Simulation summary

## F6 Mg1 Sn1 [#225]
r2SCAN results
calculated direct band gap: 6.038 eV

## Ge7 Si1 [#115], P = 8 GPa
mBJ results
calculated direct band gap: 1.052 eV

## Cd2 Hg5 Te7 [#160]
PBE0 results
calculated direct band gap: 0.699 eV

## Al2 B2 Ga1 P5 [#44]
HSE06 results
calculated direct band gap: 1.196 eV

## As1 Ga2 In1 P2 [#119], (001)-plane biaxial strain: +2.4%
PBEsol results
calculated direct band gap: 0.484 eV

## Cd1 Mg3 O4 [#65]
SCAN0 results
calculated direct band gap: 5.384 eV

## Al2 C1 O1 [#115], (001)-plane biaxial strain: +3%
LMBJ results
calculated direct band gap: 2.828 eV

## O4 Si1 Sn1 [#65]
r²SCANh results
calculated direct band gap: 3.936 eV

## La1 O4 Ta1 [#88], (001)-plane biaxial strain: +1.2%
r²SCANh+SOC results
calculated direct band gap: 6.220 eV
strain energy per atom: 3.232 meV/atom
⟨σ∥⟩ (tension positive): 3.005 GPa

## Na1 Sb1 Se2 [#166], with the lattice vectors of NaGdSe2
r²SCAN50 results
calculated direct band gap: 3.212 eV
measured: unstrained Na1 Sb1 Se2 (Fm-3m): band gap = 1.3 eV (298 K, approximate)

## LaAgCdSb2 [P3m1]
MS2 results
calculated direct band gap: 0.604 eV

## RbCa2Cl5 [Immm], at 3 GPa
ωB97X results
calculated direct band gap: 11.42 eV

## Bi1 O1 S2 Sc1 [#46]
HSE06 results
calculated direct band gap: 2.200 eV
direction-averaged hole mass mh (harmonic mean): 1.701 mₑ

## MgTiAuLi [F-43m]
TM results
calculated direct band gap: 0.661 eV

## Cu1 O2 Pd1 [#12]
HSE06 results
calculated direct band gap: 1.362 eV

## Ag1 I6 Li1 Pb2 [#146], P = 2 GPa
HSE06 results
calculated direct band gap: 3.316 eV

## Cl1 Cs1 O2 [#15]
DD-r²SCANH results
calculated direct band gap: 7.652 eV

## Mn2SnS4 [Cmmm], +0.75% shear strain between [010] and [100]
rev-vdW-DF2+SOC results
remark: doubtful: the gap is so narrow that the bands may be crossed or inverted
calculated direct band gap: 0.584 eV

## Ga1 O4 V1 [#141], P = 6 GPa
HSE06 results
calculated direct band gap: 4.384 eV

## Ge1 Li2 S2 Se2 Sr1 [#5], (001)-plane biaxial strain: -1%
PBEsol results
calculated direct band gap: 1.446 eV

## Pt1 Se2 [#227]
HSE12 results
calculated direct band gap: 1.843 eV

## Ge2S3Se [Pm], -2% biaxial strain in the (100) plane
r²SCAN+rVV10 results
calculated direct band gap: 0.430 eV

## C2 Si1 Ti1 [#115], uniaxial strain ∥ [110]: -1.5%, transverse dimensions constant
HSEsol results
calculated direct band gap: 1.504 eV

## Pb4 S1 Se2 Te1 [#123], (001)-plane biaxial strain: +0.5%
ωB97X results
calculated direct band gap: 4.279 eV

## Cd4 S3 Se1 [#115]
AM05 results
calculated direct band gap: 0.887 eV

## 18R-ZnS [R3m]
optB88-vdW results
calculated direct band gap: 2.097 eV
measured: ZnS (cubic, F-43m): band gap = 3.8 eV (single crystal)

## As1 Ga3 In1 P3 [#38]
HSE06 results
calculated direct band gap: 1.716 eV

## O1 Sn1 [#31], (001)-plane biaxial strain: -1%
mBEEF results
calculated direct band gap: 2.246 eV
measured: unstrained O1 Sn1 (P4/nmm): smallest direct gap = 2.5 eV

## Ba2 Ca1 S3 [#71]
WC results
calculated direct band gap: 2.069 eV

## Cs2 N2 Se1 [#166]
SCAN results
calculated direct band gap: 1.487 eV

## Be3 Hg2 S6 Zn1 [#156]
PBEsol+D3 results
calculated direct band gap: 0.261 eV

## Ba1 O2 Zn1 [#63]
PBEsol+D3(BJ) results
calculated direct band gap: 2.369 eV